Relaxed structures from a DFT study of Mn on In's site at the In core of the Lomer edge dislocation in InP (F-43m)

They can include metastable forms and reference structures, such as a clean host or a free molecule. Learned potentials proposed many of the starting structures, and made any amorphous part.

The defect in the dipole's cell (In279MnP280, charge +2, net moment 4 μB), relaxed in r2SCAN:
560
Lattice="20.6708 -20.9767 -2.0937 20.6722 20.9767 2.0832 0 0 16.707" pbc="T T T"
In 20.709 -18.765 -0.007
P 22.866 -17.258 -0.006
P 18.734 -17.215 -0.005
In 21.265 -12.776 -0.006
In 25.401 -12.802 -0.008
In 17.215 -12.661 -0.004
In 13.134 -12.463 -0.004
P 23.349 -11.264 -0.007
P 27.554 -11.341 -0.008
P 19.283 -11.204 -0.005
P 11.023 -11.111 -0.004
P 15.236 -11.114 -0.002
In 8.929 -6.962 0
In 13.104 -6.961 -0.006
In 17.196 -6.843 -0.002
In 21.205 -6.745 -0.005
In 25.359 -6.735 -0.007
In 29.584 -6.645 -0.008
In 33.807 -6.645 -0.009
P 11.017 -5.599 -0.013
P 6.944 -5.436 -0.002
P 15.101 -5.446 0.009
P 19.121 -5.23 -0.004
P 23.234 -5.225 -0.006
P 27.413 -5.173 -0.007
P 35.977 -5.173 -0.009
P 31.695 -5.057 -0.008
In 9.624 -1.198 -0.013
In 12.353 -1.136 0.024
In 1.566 -0.766 -0.002
In 5.707 -0.844 -0.007
In 16.329 -0.839 -0.001
In 20.48 -0.764 -0.005
In 24.687 -0.736 -0.006
In 38.704 -0.737 -0.011
In 28.969 -0.65 -0.008
In 34.422 -0.649 -0.009
P 9.097 -2.621 2.042
P 12.938 -2.615 2.033
P 20.241 -20.209 2.083
In 19.008 -15.75 2.083
In 23.127 -15.782 2.082
P 21.113 -14.251 2.082
P 25.284 -14.31 2.081
P 17.121 -14.09 2.084
In 19.299 -9.761 2.084
In 23.367 -9.762 2.082
In 27.55 -9.79 2.081
In 11.021 -9.716 2.086
In 15.226 -9.716 2.086
P 8.917 -8.351 2.09
P 13.125 -8.348 2.087
P 17.268 -8.259 2.086
P 25.449 -8.254 2.081
P 21.313 -8.222 2.083
P 29.621 -8.2 2.08
In 11.017 -4.205 2.066
In 7.036 -4.03 2.092
In 15 -4.021 2.093
In 18.901 -3.768 2.084
In 23.016 -3.74 2.083
In 27.262 -3.662 2.081
In 36.129 -3.661 2.079
In 31.696 -3.508 2.08
P 5.259 -2.274 2.088
P 16.782 -2.271 2.088
P 20.874 -2.219 2.083
P 25.042 -2.207 2.082
P 38.347 -2.207 2.078
P 29.363 -2.117 2.081
P 34.026 -2.117 2.079
In 8.523 2.026 2.077
In 13.514 2.037 2.083
In 4.219 2.19 2.083
In 17.825 2.194 2.081
In 22.009 2.214 2.082
In 26.102 2.246 2.082
In 37.288 2.246 2.078
In 29.919 2.753 2.08
In 33.472 2.753 2.08
P 11.021 3.232 2.081
P 6.473 3.612 2.091
P 15.57 3.613 2.089
P 19.85 3.72 2.083
P 23.984 3.763 2.083
P 27.81 4.065 2.081
P 35.58 4.065 2.079
P 31.695 4.466 2.08
In 8.946 8.027 2.086
In 13.101 8.029 2.085
In 17.317 8.177 2.083
In 21.454 8.203 2.082
In 25.502 8.318 2.082
In 29.582 8.515 2.081
P 11.023 9.618 2.085
P 15.164 9.637 2.084
P 19.369 9.713 2.083
P 23.436 9.774 2.08
P 27.481 9.864 2.082
In 25.526 14.142 2.079
In 17.363 14.244 2.084
In 21.516 14.234 2.082
P 23.597 15.75 2.08
P 19.486 15.753 2.083
In 20.709 -18.765 4.172
P 22.866 -17.258 4.17
P 18.734 -17.214 4.171
In 21.266 -12.777 4.171
In 25.401 -12.802 4.171
In 17.215 -12.661 4.172
In 13.135 -12.464 4.173
P 23.349 -11.264 4.171
P 27.554 -11.341 4.169
P 19.283 -11.206 4.172
P 11.023 -11.113 4.173
P 15.236 -11.114 4.172
In 8.941 -6.949 4.174
In 13.098 -6.949 4.173
In 17.193 -6.838 4.172
In 21.204 -6.746 4.171
In 25.358 -6.735 4.17
In 29.583 -6.646 4.169
In 33.807 -6.645 4.168
P 11.021 -5.569 4.173
P 6.937 -5.445 4.174
P 15.1 -5.44 4.173
P 19.122 -5.229 4.171
P 23.233 -5.225 4.17
P 27.413 -5.173 4.169
P 35.976 -5.173 4.167
P 31.694 -5.057 4.168
In 9.535 -1.361 4.174
In 12.498 -1.368 4.173
In 1.575 -0.768 4.176
In 5.725 -0.84 4.175
In 16.312 -0.831 4.172
In 20.47 -0.766 4.171
In 24.683 -0.736 4.17
In 38.707 -0.737 4.167
In 28.967 -0.65 4.169
In 34.423 -0.649 4.168
P 7.993 0.613 4.175
P 14.042 0.61 4.173
P 3.768 0.747 4.175
P 18.275 0.747 4.172
P 22.475 0.768 4.171
P 26.696 0.825 4.17
P 36.693 0.825 4.166
P 30.578 1.373 4.168
P 32.811 1.373 4.168
In 11.022 4.833 4.174
In 6.661 5.115 4.175
In 15.384 5.12 4.173
In 19.59 5.197 4.171
In 23.71 5.228 4.17
In 27.695 5.498 4.169
In 35.694 5.497 4.167
In 31.695 5.817 4.168
P 8.922 6.457 4.174
P 13.123 6.458 4.173
P 17.433 6.667 4.172
P 21.605 6.727 4.171
P 25.596 6.887 4.169
P 29.589 7.126 4.169
P 33.801 7.125 4.167
In 11.024 11.182 4.174
In 15.17 11.189 4.173
In 19.351 11.216 4.171
In 23.419 11.219 4.169
In 27.487 11.261 4.171
P 17.269 12.724 4.172
P 25.448 12.721 4.167
P 13.097 12.777 4.173
P 21.404 12.755 4.17
In 19.703 17.237 4.172
In 23.815 17.206 4.171
P 21.842 18.758 4.171
P 20.233 -20.208 6.26
In 19.009 -15.751 6.26
In 23.129 -15.783 6.26
P 21.114 -14.252 6.26
P 25.288 -14.315 6.258
P 17.122 -14.091 6.26
In 19.299 -9.761 6.26
In 23.367 -9.762 6.259
In 27.55 -9.791 6.258
In 11.021 -9.716 6.261
In 15.226 -9.716 6.259
P 8.917 -8.351 6.258
P 13.125 -8.348 6.259
P 17.268 -8.259 6.258
P 25.45 -8.254 6.258
P 21.312 -8.222 6.259
P 29.621 -8.2 6.257
In 11.017 -4.205 6.28
In 7.035 -4.03 6.257
In 14.999 -4.021 6.252
In 18.901 -3.768 6.258
In 23.016 -3.74 6.258
In 27.262 -3.662 6.257
In 36.129 -3.661 6.256
In 31.696 -3.508 6.257
P 9.096 -2.621 6.305
P 12.938 -2.615 6.314
P 5.259 -2.274 6.262
P 16.782 -2.271 6.257
P 20.874 -2.219 6.259
P 25.042 -2.207 6.258
P 38.347 -2.207 6.255
P 29.363 -2.117 6.257
P 34.026 -2.117 6.256
In 8.523 2.026 6.272
In 13.514 2.037 6.263
In 4.219 2.19 6.268
In 17.825 2.194 6.262
In 22.009 2.214 6.259
In 26.102 2.246 6.258
In 37.288 2.246 6.255
In 29.919 2.753 6.257
In 33.472 2.753 6.257
P 11.021 3.232 6.266
P 6.473 3.612 6.259
P 15.57 3.613 6.256
P 19.85 3.72 6.26
P 23.984 3.763 6.259
P 27.81 4.065 6.257
P 35.58 4.065 6.256
P 31.695 4.466 6.257
In 8.946 8.027 6.263
In 13.101 8.029 6.261
In 17.317 8.177 6.262
In 21.453 8.203 6.259
In 25.501 8.317 6.258
In 29.582 8.514 6.257
P 11.023 9.618 6.262
P 15.164 9.637 6.261
P 19.369 9.713 6.261
P 23.435 9.774 6.258
P 27.48 9.862 6.258
In 25.519 14.135 6.258
In 17.361 14.243 6.261
In 21.512 14.231 6.259
P 23.592 15.746 6.259
P 19.484 15.752 6.26
In 20.71 -18.765 8.348
P 22.867 -17.259 8.348
P 18.734 -17.215 8.348
In 21.265 -12.776 8.348
In 25.401 -12.803 8.346
In 17.215 -12.661 8.348
In 13.134 -12.463 8.35
P 23.349 -11.264 8.346
P 27.554 -11.342 8.346
P 19.283 -11.204 8.348
P 15.236 -11.114 8.347
In 8.929 -6.962 8.348
In 17.196 -6.843 8.346
In 21.205 -6.745 8.347
In 25.358 -6.735 8.346
In 29.584 -6.646 8.346
In 33.807 -6.645 8.345
P 15.101 -5.446 8.336
P 19.121 -5.23 8.347
P 23.233 -5.225 8.347
P 27.413 -5.173 8.346
P 35.977 -5.173 8.344
P 31.695 -5.057 8.345
In 12.353 -1.136 8.323
In 16.329 -0.839 8.345
In 20.48 -0.764 8.347
In 24.687 -0.736 8.347
In 38.704 -0.737 8.343
In 28.969 -0.65 8.346
In 34.422 -0.649 8.344
P 7.918 0.629 8.35
P 14.117 0.634 8.345
P 18.288 0.743 8.348
P 22.482 0.769 8.347
P 26.699 0.826 8.347
P 36.691 0.826 8.343
P 30.578 1.373 8.345
P 32.811 1.373 8.345
In 15.38 5.111 8.349
In 19.591 5.199 8.347
In 23.71 5.228 8.347
In 27.695 5.498 8.346
In 35.695 5.497 8.345
In 31.695 5.817 8.345
P 13.125 6.46 8.35
P 17.429 6.662 8.349
P 21.605 6.727 8.348
P 25.596 6.887 8.346
P 29.589 7.126 8.346
P 33.801 7.125 8.345
In 15.169 11.189 8.349
In 19.352 11.217 8.349
In 23.419 11.219 8.348
In 27.487 11.261 8.344
P 17.269 12.724 8.349
P 25.448 12.721 8.349
P 21.405 12.756 8.349
In 19.703 17.237 8.348
In 23.815 17.206 8.347
P 21.842 18.758 8.348
P 11.023 -11.111 8.35
In 13.104 -6.961 8.352
P 11.017 -5.6 8.359
P 6.944 -5.436 8.351
In 9.624 -1.198 8.36
In 1.566 -0.766 8.354
In 5.707 -0.844 8.357
P 3.752 0.744 8.353
In 11.023 4.84 8.35
In 6.664 5.106 8.353
P 8.92 6.458 8.351
In 11.024 11.182 8.351
P 13.097 12.777 8.35
P 12.923 -2.652 10.336
P 20.246 -20.211 10.436
In 19.009 -15.75 10.436
In 23.128 -15.782 10.436
P 21.113 -14.251 10.436
P 25.286 -14.312 10.435
P 17.122 -14.09 10.437
In 19.299 -9.76 10.437
In 23.368 -9.763 10.435
In 27.55 -9.791 10.434
In 11.019 -9.715 10.44
In 15.232 -9.721 10.437
P 8.914 -8.352 10.44
P 13.13 -8.356 10.439
P 17.268 -8.257 10.437
P 25.45 -8.254 10.435
P 21.313 -8.222 10.436
P 29.621 -8.2 10.434
In 7.077 -4.008 10.429
In 15.011 -4.047 10.426
In 18.904 -3.772 10.436
In 23.018 -3.742 10.435
In 27.263 -3.662 10.434
In 36.13 -3.661 10.433
In 31.697 -3.508 10.434
P 9.116 -2.57 10.443
P 5.272 -2.274 10.449
P 16.779 -2.279 10.435
P 20.876 -2.221 10.434
P 25.043 -2.207 10.435
P 38.349 -2.207 10.432
P 29.364 -2.117 10.434
P 34.027 -2.117 10.433
In 8.513 2.004 10.447
In 13.498 2.044 10.409
In 4.221 2.189 10.441
In 17.824 2.199 10.426
In 22.009 2.214 10.434
In 26.103 2.246 10.435
In 37.289 2.246 10.432
In 29.919 2.753 10.434
In 33.472 2.753 10.433
P 11.018 3.233 10.433
P 6.475 3.609 10.443
P 15.565 3.61 10.443
P 19.851 3.722 10.436
P 23.984 3.763 10.436
P 27.81 4.065 10.434
P 35.58 4.065 10.433
P 31.695 4.466 10.433
In 8.946 8.025 10.44
In 13.101 8.03 10.438
In 17.317 8.177 10.436
In 21.454 8.203 10.437
In 25.502 8.318 10.434
In 29.582 8.515 10.434
P 11.023 9.618 10.439
P 15.164 9.637 10.438
P 19.369 9.713 10.437
P 23.436 9.774 10.437
P 27.481 9.864 10.433
In 25.526 14.142 10.437
In 17.363 14.244 10.438
In 21.516 14.234 10.437
P 23.597 15.75 10.438
P 19.486 15.753 10.437
In 10.971 -4.215 10.45
In 20.71 -18.765 12.524
P 22.867 -17.259 12.523
P 18.734 -17.214 12.524
In 21.266 -12.776 12.524
In 25.401 -12.803 12.524
In 17.217 -12.663 12.526
In 13.135 -12.464 12.526
P 23.349 -11.264 12.524
P 27.554 -11.342 12.523
P 19.283 -11.204 12.525
P 11.023 -11.113 12.527
P 15.238 -11.117 12.526
In 8.92 -6.955 12.528
In 13.11 -6.964 12.526
In 17.195 -6.84 12.526
In 21.206 -6.746 12.524
In 25.359 -6.735 12.523
In 29.584 -6.646 12.522
In 33.808 -6.645 12.521
P 11.022 -5.603 12.527
P 6.947 -5.418 12.528
P 15.101 -5.441 12.526
P 19.123 -5.23 12.525
P 23.234 -5.225 12.524
P 27.414 -5.173 12.523
P 35.977 -5.173 12.521
P 31.695 -5.057 12.522
Mn 9.206 -1.487 12.527
In 12.9 -1.534 12.527
In 1.583 -0.767 12.529
In 5.762 -0.819 12.529
In 16.382 -0.832 12.526
In 20.49 -0.771 12.525
In 24.688 -0.737 12.524
In 38.71 -0.736 12.52
In 28.969 -0.65 12.523
In 34.424 -0.649 12.521
P 8.062 0.572 12.528
P 14.068 0.646 12.526
P 3.78 0.739 12.529
P 18.306 0.766 12.525
P 22.484 0.771 12.524
P 26.699 0.826 12.524
P 36.695 0.825 12.52
P 30.579 1.373 12.522
P 32.813 1.373 12.522
In 11.026 4.832 12.527
In 6.661 5.11 12.528
In 15.382 5.12 12.526
In 19.59 5.198 12.525
In 23.71 5.228 12.524
In 27.696 5.498 12.522
In 35.695 5.497 12.521
In 31.695 5.817 12.522
P 8.923 6.454 12.528
P 13.124 6.46 12.527
P 17.432 6.666 12.526
P 21.605 6.727 12.525
P 25.596 6.887 12.522
P 29.589 7.126 12.522
P 33.802 7.126 12.521
In 11.024 11.182 12.527
In 15.17 11.189 12.526
In 19.353 11.216 12.525
In 23.422 11.222 12.525
In 27.485 11.259 12.523
P 17.269 12.724 12.526
P 25.451 12.725 12.527
P 13.097 12.777 12.527
P 21.405 12.756 12.525
In 19.707 17.238 12.526
In 23.828 17.213 12.526
P 21.848 18.757 12.525
P 20.233 -20.208 14.613
In 19.009 -15.751 14.613
In 23.129 -15.783 14.611
P 21.114 -14.252 14.612
P 25.288 -14.315 14.612
P 17.122 -14.091 14.615
In 19.299 -9.76 14.614
In 23.367 -9.762 14.612
In 27.55 -9.791 14.611
In 11.019 -9.715 14.614
In 15.232 -9.721 14.614
P 8.914 -8.352 14.615
P 13.13 -8.355 14.614
P 17.268 -8.257 14.614
P 25.45 -8.254 14.612
P 21.313 -8.221 14.613
P 29.621 -8.2 14.611
In 10.97 -4.215 14.603
In 7.077 -4.008 14.627
In 15.01 -4.047 14.626
In 18.904 -3.772 14.614
In 23.018 -3.742 14.613
In 27.263 -3.662 14.611
In 36.13 -3.661 14.609
In 31.697 -3.508 14.61
P 9.115 -2.569 14.612
P 5.272 -2.274 14.608
P 16.779 -2.279 14.616
P 20.876 -2.221 14.615
P 25.043 -2.207 14.612
P 38.349 -2.207 14.608
P 29.364 -2.117 14.611
P 34.027 -2.117 14.609
In 8.512 2.004 14.609
In 13.498 2.044 14.644
In 4.221 2.189 14.617
In 17.824 2.199 14.624
In 22.01 2.215 14.614
In 26.103 2.247 14.612
In 37.288 2.246 14.608
In 29.919 2.753 14.61
In 33.472 2.753 14.61
P 11.018 3.233 14.621
P 6.475 3.61 14.614
P 15.565 3.61 14.609
P 19.851 3.721 14.614
P 23.985 3.764 14.613
P 27.811 4.065 14.611
P 35.58 4.065 14.609
P 31.696 4.467 14.61
In 8.946 8.025 14.615
In 13.101 8.03 14.616
In 17.317 8.177 14.615
In 21.454 8.204 14.613
In 25.501 8.316 14.612
In 29.582 8.514 14.611
P 11.023 9.618 14.616
P 15.165 9.637 14.615
P 19.369 9.713 14.614
P 23.436 9.774 14.612
P 27.48 9.861 14.611
In 17.363 14.244 14.614
In 21.518 14.235 14.613
In 25.536 14.152 14.612
P 23.597 15.749 14.612
P 19.486 15.753 14.613
P 12.923 -2.652 14.717
P 7.919 0.629 16.706
P 14.117 0.634 16.707
P 3.752 0.744 16.705
P 18.289 0.743 16.702
P 22.483 0.769 16.701
P 26.699 0.826 16.7
P 36.691 0.826 16.697
P 30.578 1.373 16.699
P 32.811 1.373 16.698
In 11.023 4.84 16.704
In 6.664 5.106 16.704
In 15.38 5.111 16.703
In 19.591 5.198 16.703
In 23.71 5.228 16.701
In 27.696 5.498 16.699
In 35.695 5.497 16.698
In 31.695 5.817 16.699
P 8.92 6.458 16.705
P 13.125 6.46 16.704
P 17.429 6.662 16.702
P 21.605 6.727 16.701
P 25.596 6.887 16.701
P 29.589 7.126 16.7
P 33.802 7.126 16.698
In 11.024 11.182 16.704
In 15.17 11.189 16.703
In 19.353 11.217 16.702
In 23.422 11.222 16.699
In 27.485 11.259 16.699
P 17.269 12.724 16.703
P 25.451 12.725 16.697
P 13.097 12.777 16.703
P 21.406 12.757 16.701
In 19.707 17.238 16.701
In 23.828 17.213 16.699
P 21.848 18.757 16.7
